B5AlN4As2 in R3, keeping the B5AlN4P2 lattice / r²SCAN / onset of strong absorption (10 per μm) 3.374 eV / reflectance at 589 nm 22.74 % / refractive index at 589 nm 2.823 / extinction coefficient at 589 nm 0.000 / refractive index at 193 nm 2.842 / extinction coefficient at 193 nm 1.361
Cu2BaSi in P63/mmc / LDA / density of states within about 0.2 eV of the Fermi level 0.383 states/eV per atom
Al3InP2As2 in R3m / LDA (remark: doubtful: it includes the strain energy of another functional's geometry) / energy of formation -0.4 eV per atom
red lead in Pbam, (001) plane strained biaxially by -1% / r2SCAN+rVV10 / mean electron mass 0.55 electron masses